| formula | space group | theory | number of 5f electrons per neptunium atom in filled states | band center ε_5f − E$_{F}$ of occupied Np states [eV] | number of 4s electrons per arsenic atom in filled states | band center ε_4s − E$_{F}$ of occupied As states [eV] | number of 4p electrons per arsenic atom in filled states | band center ε_4p − E$_{F}$ of occupied As states [eV] |
|---|---|---|---|---|---|---|---|---|
| CeNpAsO | P21 | r²SCAN+rVV10 | 4.1 | -1.15 | 1.4 | -10.63 | 3.7 | -2.68 |